Si(110), with one H on each top Si atom, etch step (*Si)(*SiH)2SiF + HF(g) → (*SiH)2SiF2 + *SiH (HF breaking the Si-Si back bond), 1.25 nm² cell / RPBE//r2SCAN+rVV10 (remark: not checked against measurements) / E_ads = E(surface + reactant) − E(surface) − E(reactant) -0.09 eV / product energy minus the sum of the isolated reactant energies -0.66 eV
chlorine-passivated Ge(100)-2×1 surface with one chlorine atom on each dimer atom, etch step (*Ge)2(*GeCl)GeCl + MeOH(g) → (*Ge)2(*GeCl)Ge(OCH3) + HCl(g) (MeOH replacing Cl), 1.28 nm² slab model / HSE06-D3(BJ)//r2SCAN+rVV10 with a ωB97M-V cluster correction (remark: not checked against measurements) / E_ads = E(surface + reactant) − E(surface) − E(reactant) -0.33 eV / ΔE_rxn with reactants and products at infinite separation 0.47 eV / energy of the adsorbed products relative to the separated reactants 0.23 eV / desorption energy E_des of the volatile product 0.24 eV
clean Si(001)-2x1, reaction GeH4(g) → GeH3* + H* (dissociative adsorption; GeH3 goes to the Si atom and H to the As atom) at the two atoms of one dimer (bare Si and bare As), lateral cell area of 2.36 nm² / r2SCAN+rVV10 (remark: not checked against measurements) / adsorption energy before reaction, E(adsorbed) − E(separated) -0.09 eV / best-site reaction energy, separated reactants to product (best of the sites found) -1.36 eV
OH-terminated amorphous SiO2 (4.1 OH/nm²), reaction O-H* + SiMe3(NMe2) → O-SiMe3* + HNMe2 (first ligand exchange), lateral cell area of 1.45 nm² / r2SCAN+rVV10 (remark: not checked against measurements; one patch of a glass that a learned potential made) / adsorption energy before reaction, E(adsorbed) − E(separated) -1.01 eV / energy of the separated products relative to the separated reactants -0.99 eV / reaction energy from separated reactants to separated products, best site found -1.06 eV / reaction energy ΔE, separated reactants → adsorbed products (before desorption) -1.50 eV / energy of desorption of the gaseous product 0.51 eV